Simulation summary

Within DFT-r2SCAN, a (1 0 1)-oriented PtS surface (No. 131) (18.1-Å-thick slab) is found to have a ⟨d_NN⟩ of 2.295 Å, a height difference between the highest and lowest nuclei in the film of 16.52 Å and a separation of the closest pair of atoms of 2.227 Å.